formula; symmetry; experiment; method; remark; density [g/cm³]
ScNb(PO4)2(SO4); Cc; -; DFT (r2SCAN); -; 2.84
Ag4OF2; I4/mmm; -; DFT (r2SCAN); elastically unstable; 7.12
C4H6N11NaO2; C2/c; -; r2SCAN+rVV10; elastically unstable; 1.79
Ca2Zn4Ge3Si; P-4m2; -; DFT (r2SCAN); -; 5.20
hafnium titanium indium boride HfTi2InB; P4/mmm; -; DFT (r2SCAN); -; 7.71
Eu3S4 (trieuropium tetrasulfide); I-43d; density 6.27 g/cm³ (x-ray); DFT (r2SCAN); -; 6.15
intermetallic PdPtCuAl; F-43m; -; DFT (r2SCAN); elastically unstable; 11.9
RbFeF4; Pbcm; -; r2SCAN+U; -; 3.93
Mo2P3O12; P1; -; r2SCAN+U; -; 3.32
Yb2Cu3Te4O12Cl4; P-1; -; r2SCAN+rVV10; -; 5.91
lanthanum manganese platinum antimonide La2MnPt3Sb4; P-4m2; -; DFT (r2SCAN); -; 10.1
barium bismuth ruthenium oxide Ba2BiRuO6; Fm-3m; -; DFT (r2SCAN); -; 7.40
intermetallic Sr10Ca; C2/m; -; DFT (r2SCAN); -; 2.48
WNiLa3O6S3; P63/m; -; DFT (r2SCAN); -; 6.67
strontium titanium oxide Sr4Ti4O11; Pmm2; -; r2SCAN+U; -; 4.95
intermetallic CaY2Pd; Cmcm; -; DFT (r2SCAN); -; 4.62
V12FeGa3; Pmmm; -; DFT (r2SCAN); -; 6.90
CoW3P6O24; R3; -; r2SCAN+U; -; 4.21
CuBaTe2S4; I-42m; -; DFT (r2SCAN); -; 4.94
intermetallic LaAl5; Cmmm; -; DFT (r2SCAN); -; 3.78
intermetallic LaRhGa2; Cmcm; -; DFT (r2SCAN); -; 7.88
barium fluoride Ba3F8; Cm; -; DFT (r2SCAN); -; 4.83
NaTl; Cmcm; -; DFT (r2SCAN); elastically unstable; 6.41
manganese fluoride Mn2F5; C2/c; Mn2F5 (phase not stated): density 3.86 g/cm³ (powder, directly measured, not X-ray); r2SCAN+U; -; 4.37